Simulation summary

optB88-vdW//rev-vdW-DF2 run on reaction Ru(CH3)Cp(CO)2* + H* → RuCp(CO)2* + CH4* on Ru(0001) precovered with 10.1 H per nm², 1.59 nm² cell (remark: the same calculation in rev-vdW-DF2 missed its lab check on clean surfaces' barriers; the search may have missed a lower arrangement of the layer) finished: energy barrier measured from the isolated adsorbed reactants = 1.12 eV
optB88-vdW//rev-vdW-DF2 run on the reaction Rh(acac)(cod)* + H* → Rh(cod)* + Hacac* on Rh(100), Hacac: acetylacetone (enol), acac: acetylacetonate, cod: 1,5-cyclooctadiene (remark: the same calculation in rev-vdW-DF2 missed its lab check; the saddle is only one stage's, and another may be higher; DFT didn't follow the whole path) finished: energy barrier measured from the isolated adsorbed reactants = 0.90 eV
RPBE//rev-vdW-DF2 run on CCH2CHCC* + O* → CCHCHCC* + OH* step on the (100) surface of Ir finished: energy barrier measured from the isolated adsorbed reactants = 1.29 eV
rev-vdW-DF2 run on reaction Al(CH3CH(CH2)CH3)3Cl* + Ni(tmeda)Cl* → Ni(CH3CH(CH2)CH3)(tmeda)Cl* + Al(CH3CH(CH2)CH3)2Cl* on Al-terminated Ni2Al3(10-11), tmeda: tetramethylethylenediamine (remark: this method missed its lab check; only an estimate, as no saddle converged; further bonds break past the saddle; the top lies below the separated reactants or products) finished: energy barrier measured from the isolated adsorbed reactants = 2.38 eV